Computed values

Formula & Symmetry & Method & Average Bader volume per Ti atom [Å3] & Average Bader volume per Cu atom [Å3] \\
\hline
Ti$_3$Cu$_5$ & Fmmm, orthorhombic & r2SCAN & 10.8 & 15.2 \\